compound & symmetry & theory & lattice parameter a [angstrom] & lattice constant c [angstrom] & density [g/cm3] & mean NN distance [angstrom] & shortest O–neighbor distance in the first coordination shell [angstrom] & maximum first-shell O–neighbour separation r$_{max}$ [angstrom] \\
\hline
InGaAl2O6 & R3 & GGA-PBE & 5.052 & 13.73 & 5.493 & 1.929 & 1.881 & 2.171 \\